Computed values

| formula | system | theory | nearest-neighbour B–Ru spacing (minimum) [Å] | net atomic charge of the B solute from Bader analysis [e] | extra boundary-normal displacement of the grains compared with the clean boundary (positive = expansion) [Å] |
|---|---|---|---|---|---|
| B at the (11-23)[1-100] symmetric tilt grain boundary in hcp Ru | interstitial, 1.21 solute atoms per nm² | DFT (r2SCAN) | 2.14 | -0.18 | 0.05 |